DFT results

Formula & Case & Method & Remark & Result \\
\hline
CoCp(CO)2 adsorbed on amorphous Al2O3 with 7.2 F per nm² & coverage 0.90 × 10¹⁴ cm⁻², molecular state & r2SCAN+rVV10 & one small patch, and a learned potential made the glass; the surface is metastable, as it has a lower form; a bond of the surface opens & deformation energy of the surface 0.45 eV; energy cost of distorting the adsorbate from its free geometry to its adsorbed geometry 0.09 eV; interaction energy (E$_{int}$) of the distorted fragments, adsorbate and surface -1.83 eV; dispersion component of the adsorption energy from the nonlocal correlation functional -0.42 eV \\
pyridine adsorbed on α-quartz SiO2(0001) with 9.7 geminal silanols per nm² & coverage 0.70 × 10¹⁴ cm⁻², molecular state & r2SCAN+rVV10 & - & deformation energy of the surface 0.33 eV; energy cost of distorting the adsorbate from its free geometry to its adsorbed geometry 0.01 eV; interaction energy (E$_{int}$) of the distorted fragments, adsorbate and surface -1.02 eV; dispersion component of the adsorption energy from the nonlocal correlation functional -0.24 eV \\
MoCl$_{5}$ adsorbed on a bare anatase TiO$_{2}$(101) slab & coverage 0.86 × 10¹⁴ cm⁻², molecular state & r2SCAN+rVV10 & - & deformation energy of the surface 2.65 eV; energy cost of distorting the adsorbate from its free geometry to its adsorbed geometry 2.01 eV; interaction energy (E$_{int}$) of the distorted fragments, adsorbate and surface -6.76 eV; dispersion component of the adsorption energy from the nonlocal correlation functional -0.63 eV; adsorption-induced change in zero-point energy 0.03 eV; highest-frequency harmonic mode of the adsorbate 410 cm⁻¹ \\
clean InP(110) with adsorbed H$_{2}$S & coverage 0.68 × 10¹⁴ cm⁻², molecular state & r2SCAN+rVV10 & - & deformation energy of the surface 0.11 eV; energy cost of distorting the adsorbate from its free geometry to its adsorbed geometry 0.02 eV; interaction energy (E$_{int}$) of the distorted fragments, adsorbate and surface -1.02 eV; dispersion component of the adsorption energy from the nonlocal correlation functional -0.16 eV; adsorption-induced change in zero-point energy 0.06 eV; highest-frequency harmonic mode of the adsorbate 2339 cm⁻¹ \\
RuCp2 adsorbed on TiN(111), with a full layer of NH in the places of the next N & coverage 1.08 × 10¹⁴ cm⁻², molecular state & r2SCAN+rVV10 & an idealized termination & deformation energy of the surface 0.03 eV; energy cost of distorting the adsorbate from its free geometry to its adsorbed geometry 0.00 eV; interaction energy (E$_{int}$) of the distorted fragments, adsorbate and surface -0.65 eV; dispersion component of the adsorption energy from the nonlocal correlation functional -0.48 eV \\
SiMe3(OH) adsorbed on Si0.5Ge0.5(100)-(2×1), with one H on each dimer atom & coverage 0.82 × 10¹⁴ cm⁻², molecular state & r2SCAN+rVV10 & one random arrangement of the alloy & deformation energy of the surface 0.01 eV; energy cost of distorting the adsorbate from its free geometry to its adsorbed geometry 0.00 eV; interaction energy (E$_{int}$) of the distorted fragments, adsorbate and surface -0.40 eV; dispersion component of the adsorption energy from the nonlocal correlation functional -0.27 eV \\
Si(OH)(OtBu)3 adsorbed on bare Cu(111) & coverage 0.67 × 10¹⁴ cm⁻², molecular state & r2SCAN+rVV10 & - & deformation energy of the surface 0.03 eV; energy cost of distorting the adsorbate from its free geometry to its adsorbed geometry 0.17 eV; interaction energy (E$_{int}$) of the distorted fragments, adsorbate and surface -1.50 eV; dispersion component of the adsorption energy from the nonlocal correlation functional -0.88 eV \\
MoO$_{2}$Cl$_{2}$ on the 2×1 reconstructed Si(100) surface terminated by one Cl per dimer atom & coverage 0.85 × 10¹⁴ cm⁻², molecular state & r2SCAN+rVV10 & at best metastable, as a reacted form is lower in r2SCAN+rVV10 & deformation energy of the surface 0.00 eV; energy cost of distorting the adsorbate from its free geometry to its adsorbed geometry 0.00 eV; interaction energy (E$_{int}$) of the distorted fragments, adsorbate and surface -0.31 eV; dispersion component of the adsorption energy from the nonlocal correlation functional -0.22 eV; adsorption-induced change in zero-point energy 0.01 eV; highest-frequency harmonic mode of the adsorbate 1033 cm⁻¹ \\
AlMe3 adsorbed on GaAs(100)-(2×2), ending in As dimers with one H each & coverage 0.78 × 10¹⁴ cm⁻², molecular state & r2SCAN+rVV10 & - & deformation energy of the surface 0.06 eV; energy cost of distorting the adsorbate from its free geometry to its adsorbed geometry 0.18 eV; interaction energy (E$_{int}$) of the distorted fragments, adsorbate and surface -1.14 eV; dispersion component of the adsorption energy from the nonlocal correlation functional -0.34 eV \\
TiCl4 adsorbed on fluorinated monoclinic HfO2(001), with 7.6 bridging F per nm² & coverage 0.95 per nm², intact & r2SCAN+rVV10 & one of several forms of this termination; the surface is metastable, as it has a lower form & deformation energy of the surface 0.95 eV; energy cost of distorting the adsorbate from its free geometry to its adsorbed geometry 1.57 eV; interaction energy (E$_{int}$) of the distorted fragments, adsorbate and surface -4.61 eV; dispersion component of the adsorption energy from the nonlocal correlation functional -0.55 eV; adsorption-induced change in zero-point energy 0.03 eV; highest-frequency harmonic mode of the adsorbate 488 cm⁻¹ \\
AlMe2Cl adsorbed on bare AlN(10-10) & coverage 1.08 per nm², intact & r2SCAN+rVV10 & at best metastable, as a reacted form is lower in r2SCAN+rVV10 & deformation energy of the surface 0.79 eV; energy cost of distorting the adsorbate from its free geometry to its adsorbed geometry 2.48 eV; interaction energy (E$_{int}$) of the distorted fragments, adsorbate and surface -6.74 eV; dispersion component of the adsorption energy from the nonlocal correlation functional -0.41 eV \\
Ta(NtBu)(NEt2)3 adsorbed on Ru(0001), with a quarter layer of O in hcp hollows (2×2) & coverage 0.57 per nm², intact & r2SCAN+rVV10 & - & deformation energy of the surface 0.18 eV; energy cost of distorting the adsorbate from its free geometry to its adsorbed geometry 1.44 eV; interaction energy (E$_{int}$) of the distorted fragments, adsorbate and surface -4.10 eV; dispersion component of the adsorption energy from the nonlocal correlation functional -1.63 eV \\
H$_{2}$O adsorbed on Ge(111)-(1×1)-Cl with monolayer Cl termination of the top Ge atoms & coverage 0.80 × 10¹⁴ cm⁻², molecular state & r2SCAN+rVV10 & - & deformation energy of the surface 0.00 eV; energy cost of distorting the adsorbate from its free geometry to its adsorbed geometry 0.00 eV; interaction energy (E$_{int}$) of the distorted fragments, adsorbate and surface -0.15 eV; dispersion component of the adsorption energy from the nonlocal correlation functional -0.06 eV; adsorption-induced change in zero-point energy 0.03 eV; highest-frequency harmonic mode of the adsorbate 3890 cm⁻¹ \\
Mo(CO)6 adsorbed on bare bixbyite In2O3(111) & coverage 0.56 per nm², intact & r2SCAN+rVV10 & the gap nearly closes, so it's sensitive to the cell and method; a bond of the surface opens & deformation energy of the surface 1.66 eV; energy cost of distorting the adsorbate from its free geometry to its adsorbed geometry 2.10 eV; interaction energy (E$_{int}$) of the distorted fragments, adsorbate and surface -4.87 eV; dispersion component of the adsorption energy from the nonlocal correlation functional -0.55 eV \\
pyridine adsorbed on bare NiAl(110) & coverage 1.08 × 10¹⁴ cm⁻², molecular state & r2SCAN+rVV10 & - & deformation energy of the surface 0.11 eV; energy cost of distorting the adsorbate from its free geometry to its adsorbed geometry 0.03 eV; interaction energy (E$_{int}$) of the distorted fragments, adsorbate and surface -1.28 eV; dispersion component of the adsorption energy from the nonlocal correlation functional -0.30 eV \\
SiMe3(NEt2) adsorbed on β-Si3N4(0001) with 6.0 NH2 and 6.0 NH per nm² & coverage 0.67 × 10¹⁴ cm⁻², molecular state & r2SCAN+rVV10 & - & deformation energy of the surface 0.01 eV; energy cost of distorting the adsorbate from its free geometry to its adsorbed geometry 0.01 eV; interaction energy (E$_{int}$) of the distorted fragments, adsorbate and surface -0.65 eV; dispersion component of the adsorption energy from the nonlocal correlation functional -0.43 eV \\
Si(nPr)(OMe)3 adsorbed on W(110), with half a layer of O in threefold hollows (2×1) & coverage 0.59 × 10¹⁴ cm⁻², molecular state & r2SCAN+rVV10 & - & deformation energy of the surface 0.20 eV; energy cost of distorting the adsorbate from its free geometry to its adsorbed geometry 0.30 eV; interaction energy (E$_{int}$) of the distorted fragments, adsorbate and surface -2.14 eV; dispersion component of the adsorption energy from the nonlocal correlation functional -0.91 eV \\
Hf(NMe2)4 adsorbed on bare β-Mo2N(001) & coverage 0.69 × 10¹⁴ cm⁻², molecular state & r2SCAN+rVV10 & the surface is metastable, as it has a lower form & deformation energy of the surface 0.68 eV; energy cost of distorting the adsorbate from its free geometry to its adsorbed geometry 1.93 eV; interaction energy (E$_{int}$) of the distorted fragments, adsorbate and surface -6.71 eV; dispersion component of the adsorption energy from the nonlocal correlation functional -1.39 eV \\
ClF3 adsorbed on hydroxylated hexagonal La2O3(0001), with 10.0 OH per nm² & coverage 0.83 per nm², intact & r2SCAN+rVV10 & one of several forms of this termination; the surface is metastable, as it has a lower form; at best metastable, as a reacted form is lower in r2SCAN+rVV10 & deformation energy of the surface 1.35 eV; energy cost of distorting the adsorbate from its free geometry to its adsorbed geometry 0.98 eV; interaction energy (E$_{int}$) of the distorted fragments, adsorbate and surface -4.42 eV; dispersion component of the adsorption energy from the nonlocal correlation functional -0.29 eV; adsorption-induced change in zero-point energy 0.01 eV; highest-frequency harmonic mode of the adsorbate 567 cm⁻¹ \\
EtSH adsorbed on a free sheet of graphene & coverage 0.77 × 10¹⁴ cm⁻², molecular state & r2SCAN+rVV10 & - & deformation energy of the surface 0.00 eV; energy cost of distorting the adsorbate from its free geometry to its adsorbed geometry 0.00 eV; interaction energy (E$_{int}$) of the distorted fragments, adsorbate and surface -0.32 eV; dispersion component of the adsorption energy from the nonlocal correlation functional -0.20 eV \\
(benzene)(1,3-cyclohexadiene)ruthenium adsorbed on bare α-MoO3(010) & coverage 0.77 × 10¹⁴ cm⁻², molecular state & r2SCAN+rVV10 & the program warned about an electronic state; the gap nearly closes, so it's sensitive to the cell and method & deformation energy of the surface 0.26 eV; energy cost of distorting the adsorbate from its free geometry to its adsorbed geometry 0.54 eV; interaction energy (E$_{int}$) of the distorted fragments, adsorbate and surface -2.14 eV; dispersion component of the adsorption energy from the nonlocal correlation functional -0.50 eV \\
ZrCl$_{4}$ on hydroxylated wz-ZnO(10$\bar{1}$0) (3.0 terminal OH, 3.0 bridging OH, 3.0 H$_{2}$O per nm²) & coverage 0.75 × 10¹⁴ cm⁻², molecular state & r2SCAN+rVV10 & a bond of the surface opens & deformation energy of the surface 1.08 eV; energy cost of distorting the adsorbate from its free geometry to its adsorbed geometry 1.16 eV; interaction energy (E$_{int}$) of the distorted fragments, adsorbate and surface -4.57 eV; dispersion component of the adsorption energy from the nonlocal correlation functional -0.49 eV; adsorption-induced change in zero-point energy 0.02 eV; highest-frequency harmonic mode of the adsorbate 374 cm⁻¹ \\
aniline adsorbed on clean Mo(110) & coverage 0.89 × 10¹⁴ cm⁻², molecular state & r2SCAN+rVV10 & - & deformation energy of the surface 0.28 eV; energy cost of distorting the adsorbate from its free geometry to its adsorbed geometry 1.61 eV; interaction energy (E$_{int}$) of the distorted fragments, adsorbate and surface -5.37 eV; dispersion component of the adsorption energy from the nonlocal correlation functional -0.77 eV \\
AlMe2Cl adsorbed on Pt(111), with a quarter layer of O in fcc hollows (2×2) & coverage 0.94 per nm², intact & r2SCAN+rVV10 & at best metastable, as a reacted form is lower in r2SCAN+rVV10 & deformation energy of the surface 0.22 eV; energy cost of distorting the adsorbate from its free geometry to its adsorbed geometry 0.68 eV; interaction energy (E$_{int}$) of the distorted fragments, adsorbate and surface -2.82 eV; dispersion component of the adsorption energy from the nonlocal correlation functional -0.52 eV \\